[r2SCAN+D3(BJ)] SnAl2O4 (Ama2), neutral interstitial copper (Cu_{i}), 42-atom simulation cell, with respect to the elemental phases: formation energy = 3.18 eV